Calculated properties

Task: estimate the HSE06-D3(BJ)//r²SCAN+rVV10 result for MoCl5 adsorbed on a full inhibitor layer of (dimethylamino)trimethylsilane (bound by SiMe3(NMe2) + H* → SiC3H9* + C2H7N; 2.8 per nm²), less one molecule per cell, on amorphous SiO2 with 4.1 OH per 100 Å² of surface (supercell area of 1.45 nm²) (remark: not checked against measurements; one patch of a glass that a learned potential made; the slab has a lower form).
Answer: molecular adsorption energy (negative if bound) -0.81 eV

Task: estimate the transition-state theory on rev-vdW-DF2//r²SCAN+rVV10 result for tetrakis(dimethylamido)hafnium adsorbed on a full inhibitor layer of hexanethiol (bound by HexSH + OH* → C6H13S* + H2O; 4.2 per nm²), less one molecule per cell, on amorphous HfO2 with 6.7 OH per 100 Å² of surface (at a gas pressure of 10 Pa, in a 1.19 nm² simulation cell) (remark: not checked against measurements; one patch of a glass that a learned potential made; the reference layer relaxed to a lower form; with estimated vibrations).
Answer: log10 of the equilibrium fractional coverage by the intact molecule, ignoring reactions (250 °C) -9.4